Computed values

At the CCSD(T)//ωB97X-D3(BJ) level, the gas-phase reaction WCl5 + Si(OSiH3)3 → WCl4 + SiCl(OSiH3)3 (second reactant: a molecular model of an E′ centre, which is a threefold Si with an unpaired electron; surface modeled: silica) (remark: not checked against measurements; strong spin-orbit coupling is left out) shows a reaction enthalpy at 298 K of -240.6 kJ/mol.

According to PW6B95-D3(BJ)//ωB97X-D3(BJ), MoI$_4$ + CH$_3$OH → MoH(CH$_3$O)I$_4$ (gas phase, oxidative addition) (remark: the same calculation in ωB97M-V missed its lab check on transition metals' reaction enthalpies) has a reaction enthalpy at 298 K of 74.2 kJ/mol.

According to CCSD(T)//ωB97X-D3(BJ), the gas-phase abstraction B(CH3)3 + OH → B(CH2)(CH3)2 + H2O has a reaction enthalpy at 298 K of -94.3 kJ/mol.

According to r2SCAN-D4//ωB97X-D3(BJ), the gas-phase abstraction by NH$_2$ from the nickel complex Ni(tmeda)Cl$_2$, yielding Ni(CH$_3$N(CH$_2$)CH$_2$CH$_2$N(CH$_3$)CH$_3$)Cl$_2$ and NH$_3$ (tmeda: tetramethylethylenediamine) (remark: the same calculation in ωB97M-V missed its lab check on transition metals' reaction enthalpies; spin-contaminated) has a reaction enthalpy at 298 K of -122.4 kJ/mol.

At the ωB97M-V//ωB97X-D3(BJ) level, Ru(PF$_3$)$_4$ + H$_2$ → RuH$_2$(PF$_3$)$_4$ (gas phase, oxidative addition) (remark: this method missed its lab check on transition metals' reaction enthalpies) shows a reaction enthalpy at 298 K of -175.8 kJ/mol, a Gibbs energy of reaction at 100 °C and 1 bar of -128.3 kJ/mol, a Gibbs energy of reaction at 200 °C and 1 bar of -115.1 kJ/mol, a Gibbs energy of reaction at 300 °C and 1 bar of -101.8 kJ/mol and a Gibbs energy of reaction at 400 °C and 1 bar of -88.4 kJ/mol.

At the ωB97M-V//ωB97X-D3(BJ) level, the gas-phase oxidative addition Ir(EtCp)(CO) + NH3 → IrH(EtCp)(NH2)(CO) (remark: this method missed its lab check on transition metals' reaction enthalpies; strong spin-orbit coupling is left out) shows a reaction enthalpy at 298 K of -141.6 kJ/mol, a Gibbs energy of reaction at 100 °C and 1 bar of -76.7 kJ/mol, a Gibbs energy of reaction at 200 °C and 1 bar of -59.4 kJ/mol, a Gibbs energy of reaction at 300 °C and 1 bar of -42.3 kJ/mol and a Gibbs energy of reaction at 400 °C and 1 bar of -25.4 kJ/mol.

According to CCSD(T)//ωB97X-D3(BJ), the gas-phase ligand exchange SiBr4 + GeH4 → SiHBr3 + GeH3Br (remark: not checked against measurements) has a reaction enthalpy at 298 K of 7.3 kJ/mol.

According to PBE0-D3(BJ)//ωB97X-D3(BJ), SiBr$_4$ + PH$_3$ → PH$_2$SiBr$_3$ + HBr (gas-phase protonolysis) has a reaction enthalpy at 298 K of 47.6 kJ/mol.

At the r2SCAN-D4//ωB97X-D3(BJ) level, the gas-phase insertion reaction of GeH$_2$ with B(CH$_3$)$_3$ giving CH$_3$B(CH$_3$)GeH$_2$CH$_3$ shows a reaction enthalpy at 298 K of -141.0 kJ/mol.

At the ωB97M-V//ωB97X-D3(BJ) level, MoCl$_3$I$_2$ + HI → MoCl$_2$I$_3$ + HCl (gas-phase protonolysis) (remark: this method missed its lab check on transition metals' reaction enthalpies) shows a reaction enthalpy at 298 K of -0.4 kJ/mol, a Gibbs energy of reaction at 100 °C and 1 bar of -1.1 kJ/mol, a Gibbs energy of reaction at 200 °C and 1 bar of -1.0 kJ/mol, a Gibbs energy of reaction at 300 °C and 1 bar of -0.8 kJ/mol and a Gibbs energy of reaction at 400 °C and 1 bar of -0.6 kJ/mol.

At the PBE0-D3(BJ)//ωB97X-D3(BJ) level, the metathesis reaction RuH$_2$Cl$_2$ + AlH$_3$ → RuH$_3$Cl + AlH$_2$Cl in the gas phase (remark: not checked against measurements; a species has a lower, rearranged form; a species is a high-lying singlet, not what would really form) shows a reaction enthalpy at 298 K of -36.7 kJ/mol.

At the ωB97M-V//ωB97X-D3(BJ) level, the gas-phase ligand exchange SiCl3CH3 + Al(CH3)3 → SiCl2(CH3)2 + Al(CH3)2Cl (remark: not checked against measurements) shows a reaction enthalpy at 298 K of -88.8 kJ/mol, a Gibbs energy of reaction at 100 °C and 1 bar of -91.2 kJ/mol, a Gibbs energy of reaction at 200 °C and 1 bar of -92.1 kJ/mol, a Gibbs energy of reaction at 300 °C and 1 bar of -93.1 kJ/mol and a Gibbs energy of reaction at 400 °C and 1 bar of -94.1 kJ/mol.

According to ωB97M-V//ωB97X-D3(BJ), the gas-phase formation of Zr(SiHCl$_2$)F$_3$ and HF from ZrF$_4$ and SiH$_2$Cl$_2$ by silylation (remark: not checked against measurements; an atom bridges the metal and another atom in the product) has a reaction enthalpy at 298 K of 219.1 kJ/mol, a Gibbs energy of reaction at 100 °C and 1 bar of 218.5 kJ/mol, a Gibbs energy of reaction at 200 °C and 1 bar of 219.0 kJ/mol, a Gibbs energy of reaction at 300 °C and 1 bar of 219.4 kJ/mol and a Gibbs energy of reaction at 400 °C and 1 bar of 219.9 kJ/mol.

At the PW6B95-D3(BJ)//ωB97X-D3(BJ) level, the gas-phase abstraction Cu(hfac)(cod) + OH → Cu(cyclo[CH2CH2CHCHCH2CHCHCH])(hfac) + H2O (cod: 1,5-cyclooctadiene, hfac: hexafluoroacetylacetonate) (remark: the same calculation in ωB97M-V missed its lab check on transition metals' reaction enthalpies) shows a reaction enthalpy at 298 K of -136.8 kJ/mol.

At the r2SCAN-D4//ωB97X-D3(BJ) level, Hf(CH$_3$O)I$_3$ + CH$_3$OH → Hf(CH$_3$O)$_2$I$_2$ + HI (gas-phase protonolysis) (remark: the same calculation in ωB97M-V missed its lab check on transition metals' reaction enthalpies) shows a reaction enthalpy at 298 K of -9.7 kJ/mol.

At the PBE0-D3(BJ)//ωB97X-D3(BJ) level, the gas-phase abstraction Mo((CH3)3CN)2(N(CH3)2)2 + CH3 → Mo((CH3)3CN)2(CH3NCH2)(N(CH3)2) + CH4 (remark: the same calculation in ωB97M-V missed its lab check on transition metals' reaction enthalpies) shows a reaction enthalpy at 298 K of -72.5 kJ/mol.